Calculated properties

[LDA] CdTe (P63/mmc): formation energy per atom = -0.20 eV per atom [experiment: CdTe (F-43m): formation enthalpy -92.5 kJ/mol (single crystal, 298 K)]
[PBE] VTaSe4 (Cmmm): formation energy per atom = -0.59 eV per atom
[PBEsol] Bi2SiO5 (Cmc21) (remark: doubtful: it includes the strain energy of another functional's geometry): formation energy per atom = -1.88 eV per atom
[PET-OMat-S (machine-learned potential)] In4NPAs2 (P1), P1 atomic arrangement with 50% mixed pairs: formation energy per atom = -0.06 eV per atom
[PBEsol] Ag2TaNbO6 (R-3): formation energy per atom = -1.99 eV per atom
[r²SCAN] SbMnO3 (P63/mmc) (remark: doubtful: it includes the strain energy of another functional's geometry): formation energy per atom = -1.53 eV per atom
[MACE-MPA-0 (machine-learned potential)] AuH4BiO4 (P2/m) (remark: doubtful: it includes the strain energy of another functional's geometry): formation energy per atom = -0.95 eV per atom
[MACE-MPA-0 (machine-learned potential)] TaVN2 (P-6): formation energy per atom = -0.86 eV per atom
[LAK] Pb2CGe (P-4m2) (remark: doubtful: it includes the strain energy of another functional's geometry): formation energy per atom = 1.01 eV per atom
[PW91] TiBi2PbO6 (R3) (remark: doubtful: it includes the strain energy of another functional's geometry): formation energy per atom = -1.69 eV per atom
[SevenNet-l3i5 (machine-learned potential)] ilmenite BiAgO3: formation energy per atom = -0.59 eV per atom
[PBEsol] CuAu-ordered In0.5Ga0.5P: formation energy per atom = -0.28 eV per atom
[LDA] ordered Zr0.5Hf0.5O2 (R-3m) (remark: doubtful: it includes the strain energy of another functional's geometry): formation energy per atom = -3.86 eV per atom
[PBE+U] NaDyCrO4 (Cmme): formation energy per atom = -2.70 eV per atom
[PET-OMat-S (machine-learned potential)] Ge3Si2C3 (P3m1): formation energy per atom = 0.41 eV per atom
[AM05] TaLi2SbO6 (R-3): formation energy per atom = -2.11 eV per atom
[PBE+D3(BJ)] PtHfS4 (P2/m): formation energy per atom = -0.99 eV per atom
[optB88-vdW] corundum-type In2O3 (R-3c) (remark: doubtful: it includes the strain energy of another functional's geometry): formation energy per atom = -1.79 eV per atom [experiment: formation enthalpy -1.9193 eV/atom (α, 298 K)]
[MACE-MPA-0 (machine-learned potential)] AuAgBa2Sb2 (P-6m2): formation energy per atom = -0.85 eV per atom
[PBE+D3(BJ)] InSb3Te6 (R3m): formation energy per atom = -0.16 eV per atom
[PET-OMat-S (machine-learned potential)] HFeSe2 (Cmcm): formation energy per atom = -0.06 eV per atom
[vdW-DF-cx] GaLiSSe (P3m1) (remark: doubtful: it includes the strain energy of another functional's geometry): formation energy per atom = -0.73 eV per atom
[PBEsol] BAl3As4 (P-43m): formation energy per atom = -0.20 eV per atom
[RPBE] Cu3N (P6322) (remark: doubtful: it includes the strain energy of another functional's geometry): formation energy per atom = 0.49 eV per atom [experiment: Cu3N (D0_9, Pm-3m): formation enthalpy 74.4 kJ/mol (298.15 K)]